[PBEsol+D3] Ba2BiSb3S8 (Cm): hole mass (harmonic mean over directions) = 1.063 m_e
[B3PW91] ScCuSeTe (R3m, rhombohedral), uniaxial strain ∥ [11-20]: -1.5%: calculated band gap = 1.03 eV
[DFT (r2SCAN)] W2SO5 (P4mm, tetragonal), [001], [110] shear strain component = +3.6%: energy relative to the unstrained cell = 0.546 meV/atom, shear stress = 0.293 GPa
[DFT-PBEsol] Zn4Mg3CdSe8 (P3m1, trigonal): volume = 24.4 Å³ per atom
[WC] InOsHf2 (P4/mmm, tetragonal), same cell size and shape as Hf2FeIn: density of states within about 0.2 eV of the Fermi level = 0.736 states/eV per atom
[PBEsol+DMFT] NiPtFe4 (P6/mmm, hexagonal), biaxially strained by +1% in the (0001) plane: largest lasting moment of a d shell in the paramagnet = 1.817 μB, largest instantaneous moment of a d shell = 2.379 μB
[DFT-PBEsol] OsMoTa2 (Fm-3m, cubic): density of states within about 0.2 eV of the Fermi level = 0.271 states/eV per atom, mean Fermi velocity = 5.025 10⁵ m/s, shear modulus (Hill average) = 143.6 GPa, Young's modulus (Hill average) = 369.1 GPa, elastic constant C11 = 531.2 GPa, elastic constant C12 = 164.4 GPa
[DFT (LDA)] BAl3As2P2 (Pm, monoclinic) (remark: doubtful: it includes the strain energy of another functional's geometry): formation energy = -0.31 eV per atom
[RPA@PBEsol] Co3Mn2Ge (P-3m1, trigonal) (remark: doubtful: it includes the strain energy of another functional's geometry): formation energy = -0.18 eV per atom
[r²SCAN+D3(BJ)] Sb2SSeTe (C2/m, monoclinic), biaxially strained by -2% in the (100) plane: calculated band gap = 0.00 eV
[PET-OMat-S (machine-learned potential)] Ga2PtLa (Cmmm, orthorhombic), biaxially strained by -1.5% in the (010) plane: volume = 21.3 Å³ per atom
[hybrid DFT (HSE06)] α-anhydrous magnesium chloride: calculated smallest direct gap = 6.909 eV; vs measured: band gap = 9.2 eV
[PET-OMat-S (machine-learned potential)] GaIn2P3 (C2/m, monoclinic) (remark: without LO-TO splitting): highest zone-center phonon = 421 cm⁻¹
[AM05] MnTiAs (P-62m, hexagonal), 120° magnetic order: calculated band gap = 0.00 eV
[r²SCAN+rVV10] ordered SnSe0.5Te0.5 (P2_1/m, monoclinic), same cell size and shape as Ge2SeTe: density of states within about 0.2 eV of the Fermi level = 0.188 states/eV per atom
[PET-MAD-S 1.6 (machine-learned potential)] Ga3PAsSb (P3m1), -1% uniaxial strain along [0001]: volume = 23.7 Å³ per atom
[DFT (r2SCAN)] monoclinic niobium(IV) telluride, biaxially strained by +4.5% in the (010) plane: longest distance from Te to its first shell of neighbours = 3.029 Å, strain normal to the (010) plane = -1.614 %
[hybrid DFT (HSE06)] NiVBaP2 (I-4m2, tetragonal), biaxially strained by +2% in the (001) plane: magnetic moment = 0.20 μB per atom
[AM05] AgGaTe2 (I-42d): formation energy = -0.25 eV per atom; vs measured: formation enthalpy = -140.2 kJ/mol
[DFT (r2SCAN)] MgB2O4 (I4/m) (remark: doubtful): hole mass (harmonic mean over directions) = 4.821 m_e
[PET-OMAD-S+D3(BJ) (machine-learned potential)] antimony selenide bromide (SbSeBr) (P6_3mc, hexagonal): volume = 27.4 Å³ per atom
[DFT (r2SCAN)] Ga2RuHf (Cmcm, orthorhombic): density of states within about 0.2 eV of the Fermi level = 0.652 states/eV per atom
[DFT-PBEsol] PbCa3S4 (Cmmm): electron effective mass = 0.47 electron masses
[DFT-PBEsol] In5LiS4Se4 (P-42m, tetragonal) (remark: without LO-TO splitting): highest zone-center phonon = 382 cm⁻¹